DFT results

formula & system & functional & mean Bader charge per atom for 2 O atoms lying 3.0 Å from the defect center [e] & mean Bader charge per atom for 2 O atoms lying 3.3 Å from the defect center [e] & q$_{Bader}$(Zr) for one atom 3.3 Å from the defect center [e] & q$_{Bader}$(Zr) for one atom 3.6 Å from the defect center [e] & q$_{Bader}$(O) for one atom 3.7 Å from the defect center [e] & q$_{Bader}$(O) for one atom 4.3 Å from the defect center [e] \\
\hline
baddeleyite (zirconium(IV) oxide) & nearest-neighbor $\mathrm{Ge_{Zr}}$–$\mathrm{Hf_{Zr}}$ pair, charge state 0 & DFT (r2SCAN) & -1.35 & -1.34 & 2.67 & 2.67 & -1.36 & -1.30 \\